Computed values

Y4In3GaSe2 in Pm by MS1 (remark: doubtful: it includes the strain energy of another functional's geometry) → ΔEf -1.1 eV atom⁻¹